Computed values

Task: estimate the TASK on r2SCAN+rVV10 geometries result for a short-circuited Ru(0001)/HfO2(111)/Ru(0001) capacitor with a polar Pca2_1 film (6 cation planes thick, hcp Ru strained to fit the film, abrupt single-domain model, polarization counted from cubic fluorite, with 1/2 H added for each outermost cation at its top interface, polarized toward the top interface) (remark: the same calculation in HSE06 missed its lab check).
Answer: n-type Schottky barrier with polarisation pointing away from the interface 2.61 eV, electron Schottky barrier height with polarization pointing toward the interface 2.74 eV, Schottky barrier for holes ΦBp (P away from the contact) 3.23 eV and hole Schottky barrier height with polarization pointing toward the interface 3.10 eV